First-principles data

| Compound | Space group | System | Theory | Remark | Surface energy [J/m²] |
|---|---|---|---|---|---|
| BaPdP | I41md | (100) surface, 8.7 Å film | HSE12 | doubtful: it includes the strain energy of another functional's geometry | 0.74 |